crystal, system, theory, remark, result
Li(110) on Al-ended Ti3AlC2(0001) (312 MAX structure), -, r2SCAN+rVV10, -, work of separation 1.89 J m⁻²; adhesion energy W_ad (capped at twice the metal's surface energy) 1.10 J m⁻²; contact angle 0 degrees; interfacial distance 2.25 angstrom
"ScSi on Si(001), with segregated Te", -, r2SCAN meta-GGA, -, interfacial energy σ 1.02 J m⁻²
Cu/AlAs(001), -, r2SCAN with HSE06 band edges, this method failed a lab check: a barrier's change between two contacts on one III–V crystal; this method failed a lab check: a barrier's change between two nitrides or other such compounds on Si or Ge, electron Schottky barrier 0.96 eV; hole Schottky barrier 1.04 eV
Cmcm Zr3AlN(021) on Fm-3m MgS(100), -, r2SCAN+rVV10, -, shortest nearest-neighbor distance across the interface 2.66 angstrom; interface dipole 1.44 eV
film of Ta2C(10-10) (P-3m1) on Ti5Si4(001) (P41212), -, r2SCAN+rVV10, -, work of separation 5.29 J m⁻²; shortest nearest-neighbor distance across the interface 1.87 angstrom; work function of the film minus that of the substrate -0.23 eV
F as an interstitial at the interface of CoSi2(001) on Si0.5Ge0.5(001), 1.62×10¹⁴ per cm², r2SCAN meta-GGA, another sort of site lies lower; a lone dopant may differ; an idealized interface; this method failed its lab check, dopant-induced shift of the electron Schottky barrier -0.06 eV
film of AlP(110) (F-43m) on GdGaO3(001) (Pnma), -, r2SCAN+rVV10, -, work of separation 2.13 J m⁻²; shortest nearest-neighbor distance across the interface 1.84 angstrom; interface dipole 1.16 eV
SrHfO3(010) (Pnma) covered by SnSe(010) (Cmcm), -, r2SCAN+rVV10 with HSE06 band edges, -, valence-band offset (film minus the substrate) 2.92 eV; conduction-band offset (film minus the substrate) -2.33 eV
a-Al0.7Ta0.3O1.8 deposited on GaN, -, dielectric-dependent PBE0, a learned potential made the glass, "calculated E_g,ins 6.643 eV"
P63/mmc Zn(0001) on I4mm BaSrTi2O6(110) [perovskite (100)], -, r2SCAN+rVV10, this method failed a lab check: work of separation, work of separation 0.66 J m⁻²
Pd3B on c-BN(001), -, r2SCAN with HSE06 band edges, this method failed its lab check, electron Schottky barrier 3.18 eV; hole Schottky barrier 2.60 eV
Ta2Se–monolayer SnSe2 interface, -, r2SCAN+rVV10 with HSE06 band edges, "this method failed a lab check: a barrier's change between two contacts, against spectra", electron Schottky barrier 0.125 eV; hole Schottky barrier 1.31 eV